{"formula": "sodium aluminum sulfide NaAlS2", "sg": "I-42d", "xc": "TASK", "conduction-band effective mass [m_e]": 0.59}
{"formula": "monoclinic HfMo2O8", "sg": "C2/c", "case": "-1% biaxial strain parallel to (001)", "xc": "r2SCAN", "remark": "without LO-TO splitting", "highest optical phonon frequency at Γ [1/cm]": 1026}
{"formula": "barium lead sulfide BaPb3S4", "sg": "Cmmm", "case": "[010] axis strained uniaxially by +1.6%", "xc": "WC", "theoretical bandgap energy [eV]": 0.89}
{"formula": "Cd6ZrO8", "sg": "Fm-3m", "xc": "PBEsol", "enthalpy of formation [eV per atom]": -1.50}
{"formula": "scandium bismuth oxide ScBiO3", "sg": "Cc", "case": "+3% biaxial strain in (001), no Poisson relaxation", "xc": "r2SCAN", "E_strain [meV atom⁻¹]": 14.94, "direction-averaged in-plane stress σ_ip (positive for tension) [GPa]": 5.426}
{"formula": "zincblende MgSe", "case": "+2.4% biaxial strain parallel to (111)", "xc": "DD-r²SCANH", "theoretical direct band gap [eV]": 4.253, "measured": "unstrained MgSe (zincblende, F-43m): band gap = 4.0 eV"}
{"formula": "lead copper zinc oxide Pb2CuZnO4", "sg": "P4/mmm", "xc": "OFR2", "theoretical bandgap energy [eV]": 0.00}
{"formula": "TaVNbRu", "sg": "Imma", "xc": "AM05", "mean density of states in a window of roughly ±0.4 eV centred on E_F [states/eV per atom]": 0.670}